{"formula": "MgZn4Te5", "sg": "#156", "xc": "HSE06 with spin–orbit coupling", "thermopower S (undoped, T = 900 K) [μV K⁻¹]": -769}
{"formula": "film of amorphous Sc2O3 on GaAs", "xc": "r2SCAN", "remark": "a learned potential made the glass; this method failed its lab check", "density ρ of the insulating film [g/cc]": 3.718, "gate dielectric optical permittivity ε_opt": 4.258}